Zr7ScPb8 (Cm) by DFT-HSE06 (remark: doubtful: it includes the strain energy of another functional's geometry) → energy of mixing from ScPb and ZrPb in the Pnma structure -1.659 meV/atom